Calculated properties

formula, space group, case, functional, remark, calculated energy separation between the highest filled and lowest empty states [eV]
Ge₉SiSn₂, P3m1, "In_Ge center (site 7 of 9), site fraction 1/36", optB88-vdW, -, 0.000
A-site-ordered perovskite CaCu₃Mn₄O₁₂, -, -, WC, -, 0.054
rock-salt SnTe, Fm-3m, -, DFT (LDA), "doubtful: the cells may differ in a second way, such as a distortion that only some of them made, so their differences needn't come from the stated change", 0.019
orthorhombic N₂SiZn, -, "Mo_Si center, site fraction 1/8", DFT-PBEsol, -, 0.561